Computed values

AgCdNaO4Pb (I-4) by AM05 (remark: doubtful: it includes the strain energy of another functional's geometry) → energy of mixing from Ag2CdPbO4 and Na2CdPbO4 in the I-42m structure -2.750 meV/atom